{"formula": "(11-20)-oriented hexagonal Ru-Pt compound RuPt surface", "sg": "P-6m2", "case": "film thickness 9.6 Å", "xc": "r2SCAN+rVV10", "E_vac − EF [eV]": 5.0}
{"formula": "(0 0 1)-oriented orthorhombic NiSi surface", "sg": "Pnma", "case": "film thickness 5.5 Å", "xc": "PBE", "remark": "doubtful: it includes the strain energy of another functional's geometry", "E_surf [J/m2]": 1.9}